Computed values

At the an optimally tuned hybrid (PBE-based) level, orthorhombic BiScS3 (space group Pnma, #62) shows a tuned percentage of short-range HF exchange of 21.1 % and a WF spread Ω for the orbital used to tune the hybrid of 3.15 Å². According to an optimally tuned hybrid (PBE-based), Rb2NiAs2 (space group Cmcm) has a tuned percentage of short-range HF exchange of 9.9 % and a WF spread Ω for the orbital used to tune the hybrid of 1.09 Å². At the an optimally tuned hybrid (PBE-based) level, orthorhombic Zn2BeTe3 (space group Cmc2_1, #36) shows a tuned percentage of short-range HF exchange of 35.0 % and a WF spread Ω for the orbital used to tune the hybrid of 3.22 Å².